Computed values

formula; space group; system; method; difference between the largest and the smallest expansion along the cell's axes, from 300 K to 1200 K, in dynamics under a universal potential [10⁻⁶/K]
Zn5SeS4; #119; temperature: 1200; PET-MAD; 0.5